DFT results

r2SCAN run on Nb1 Sb1 Ti6 (Amm2, no. 38) finished: n(Sb 5p) per atom summed over filled states = 3.8, Sb 5p-band center vs. EF (occupied states) = -4.05 eV
r2SCAN run on Cs1 O8 Se2 Y1 (P-3, no. 147) finished: n(O 2p) per atom summed over filled states = 4.9, centre of gravity of the occupied O 2p states with respect to the top of the valence band = -1.81 eV
r²SCAN+rVV10 run on Ca1 In1 O1 Sr2 (P4/mmm, no. 123) finished: n(In 5s) per atom summed over filled states = 1.6, In 5s-band center vs. EF (occupied states) = -4.97 eV, n(In 5p) per atom summed over filled states = 3.6, In 5p-band center vs. EF (occupied states) = -0.76 eV, n(O 2p) per atom summed over filled states = 5.4, O 2p-band center vs. EF (occupied states) = -4.11 eV
r2SCAN run on Cu1 Sr2 Zn3 (Fmmm, no. 69) finished: n(Cu 3d) per atom summed over filled states = 9.9, Cu 3d-band center vs. EF (occupied states) = -2.91 eV, n(Zn 3d) per atom summed over filled states = 10, Zn 3d-band center vs. EF (occupied states) = -7.41 eV
r2SCAN run on Pt7 Zn1 (Fm-3m, no. 225) finished: n(Pt 5d) per atom summed over filled states = 9.0, Pt 5d-band center vs. EF (occupied states) = -3.47 eV, n(Zn 3d) per atom summed over filled states = 10, Zn 3d-band center vs. EF (occupied states) = -7.34 eV
r2SCAN run on Ba5 Cl1 O15 Re3 (P6_3cm, no. 185) finished: n(Ba 5p) per atom summed over filled states = 5.9, centre of gravity of the occupied Ba 5p states with respect to the top of the valence band = -10.33 eV, n(Re 5d) per atom summed over filled states = 3.8, centre of gravity of the occupied Re 5d states with respect to the top of the valence band = -4.87 eV, n(O 2p) per atom summed over filled states = 4.9, centre of gravity of the occupied O 2p states with respect to the top of the valence band = -2.35 eV
r²SCAN+U+rVV10 run on VO(SO4)·5H2O (Pmn21) finished: n(V 3d) per atom summed over filled states = 3.0, centre of gravity of the occupied V 3d states with respect to the top of the valence band = -2.64 eV, n(H 1s) per atom summed over filled states = 0.4, centre of gravity of the occupied H 1s states with respect to the top of the valence band = -8.01 eV, n(S 3p) per atom summed over filled states = 1.2, centre of gravity of the occupied S 3p states with respect to the top of the valence band = -6.80 eV
r2SCAN run on Ir1 Mg1 O6 Rh2 (R3, no. 146) finished: n(Rh 4d) per atom summed over filled states = 7.3, centre of gravity of the occupied Rh 4d states with respect to the top of the valence band = -2.55 eV, n(Ir 5d) per atom summed over filled states = 6.7, centre of gravity of the occupied Ir 5d states with respect to the top of the valence band = -3.30 eV, n(O 2p) per atom summed over filled states = 5.0, centre of gravity of the occupied O 2p states with respect to the top of the valence band = -4.74 eV
r2SCAN run on Al1 Ga3 Ti6 (P2_1/m, no. 11) finished: n(Al 3p) per atom summed over filled states = 2.5, Al 3p-band center vs. EF (occupied states) = -2.71 eV
r2SCAN run on Ca2 Ga1 (Pnma, no. 62) finished: n(Ga 4s) per atom summed over filled states = 1.7, Ga 4s-band center vs. EF (occupied states) = -5.69 eV, n(Ga 4p) per atom summed over filled states = 3.5, Ga 4p-band center vs. EF (occupied states) = -0.96 eV
r2SCAN run on BaPd2In5 (Immm) finished: n(Ba 5p) per atom summed over filled states = 6.0, Ba 5p-band center vs. EF (occupied states) = -13.81 eV, n(Pd 4d) per atom summed over filled states = 9.3, Pd 4d-band center vs. EF (occupied states) = -3.29 eV, n(In 5s) per atom summed over filled states = 1.2, In 5s-band center vs. EF (occupied states) = -5.51 eV
r2SCAN run on InTi4S8 (R-3m) finished: n(In 5s) per atom summed over filled states = 1.5, In 5s-band center vs. EF (occupied states) = -4.05 eV, n(In 5p) per atom summed over filled states = 1.2, n(Ti 3d) per atom summed over filled states = 2.7, Ti 3d-band center vs. EF (occupied states) = -3.49 eV, n(S 3p) per atom summed over filled states = 4.6
r2SCAN run on Ir1 La6 N1 Pt2 (P2_1/c, no. 14) finished: n(La 5d) per atom summed over filled states = 2.0, La 5d-band center vs. EF (occupied states) = -2.26 eV, n(La 4f) per atom summed over filled states = 0.2, La 4f-band center vs. EF (occupied states) = -2.29 eV, n(Ir 5d) per atom summed over filled states = 8.0, Ir 5d-band center vs. EF (occupied states) = -2.81 eV
r2SCAN run on Zr2Pt2InBi (I-42d) finished: n(In 5p) per atom summed over filled states = 2.5, centre of gravity of the occupied In 5p states with respect to the top of the valence band = -2.19 eV, n(Bi 6s) per atom summed over filled states = 1.7, centre of gravity of the occupied Bi 6s states with respect to the top of the valence band = -11.59 eV, n(Bi 6p) per atom summed over filled states = 3.6, centre of gravity of the occupied Bi 6p states with respect to the top of the valence band = -3.34 eV
r2SCAN run on KCuTiTeSeS (P21/m) finished: n(K 3p) per atom summed over filled states = 6.0, centre of gravity of the occupied K 3p states with respect to the top of the valence band = -14.79 eV, n(Cu 3d) per atom summed over filled states = 9.7, centre of gravity of the occupied Cu 3d states with respect to the top of the valence band = -2.70 eV, n(Ti 3d) per atom summed over filled states = 2.7, centre of gravity of the occupied Ti 3d states with respect to the top of the valence band = -3.07 eV
r²SCAN+rVV10 run on C20H20CdN2O8 (P-1) finished: n(C 2p) per atom summed over filled states = 2.6, centre of gravity of the occupied C 2p states with respect to the top of the valence band = -5.56 eV, n(O 2p) per atom summed over filled states = 4.7, centre of gravity of the occupied O 2p states with respect to the top of the valence band = -4.11 eV